Computed values

compound	case	theory	remark	result
pristine TiN(100)	reaction C3H7O* + H2 → iPrOH + H* at a full inhibitor layer of isopropanol (bound by iPrOH → C3H7O* + ½ H2; 5.0 per nm²), 1.78 nm² periodic slab model	r²SCAN+rVV10	the reference surface relaxed to a lower form	H–O separation at the saddle point for the bond that forms 1.21 angstrom; H-H separation in the transition state, bond broken in the reaction 1.03 angstrom; O–Ti separation at the saddle point for the bond that breaks 2.05 angstrom; lower bound on ν_imag of the transition state 822 cm-1; zero-point energy correction to the transition-state energy relative to the separated reactants 0.11 eV
amorphous SiO2 with 4.1×10¹⁴ OH/cm²	reaction C6H6O3P* + H* → PhPO3H2 at a full inhibitor layer of phenylphosphonic acid (bound by PhPO3H2 + OH* → PC6H6O3* + H2O; 3.4 per nm²), 1.45 nm² periodic slab model	r²SCAN+rVV10	one patch of a glass that a learned potential made; the saddle may be that of another motion; the slab has a lower form	H–O separation at the saddle point for the bond that forms 0.97 angstrom; O–Si separation at the saddle point for the bond that forms 1.67 angstrom; O–H separation at the saddle point for the bond that breaks 2.77 angstrom; O–Si separation at the saddle point for the bond that breaks 4.15 angstrom; lower bound on ν_imag of the transition state 74 cm-1; ΔZPE‡ -0.02 eV